DFT results

When Li2GeF6 (P42/mnm) is calculated with r2SCAN, the √⟨u²⟩ per Cartesian component for Li at 0 K is 0.089 Å, the √⟨u²⟩ per Cartesian component for Ge at 0 K is 0.037 Å and the √⟨u²⟩ per Cartesian component for F at 0 K is 0.061 Å.
When rhombohedral VTiF₆ (R3̄) is calculated with r²SCAN+U, the √⟨u²⟩ per Cartesian component for Ti at 0 K is 0.039 Å, the √⟨u²⟩ per Cartesian component for V at 0 K is 0.041 Å and the √⟨u²⟩ per Cartesian component for F at 0 K is 0.066 Å.
When trigonal Nb₂LiNaO₄ (P3̄m1) is calculated with r2SCAN, the √⟨u²⟩ per Cartesian component for Na at 0 K is 0.056 Å, the √⟨u²⟩ per Cartesian component for Li at 0 K is 0.089 Å, the √⟨u²⟩ per Cartesian component for Nb at 0 K is 0.028 Å and the √⟨u²⟩ per Cartesian component for O at 0 K is 0.050 Å.
When tetragonal Al₈Fe₄Hf (I4/mmm) is calculated with r2SCAN, the √⟨u²⟩ per Cartesian component for Hf at 0 K is 0.033 Å, the √⟨u²⟩ per Cartesian component for Fe at 0 K is 0.038 Å and the √⟨u²⟩ per Cartesian component for Al at 0 K is 0.049 Å.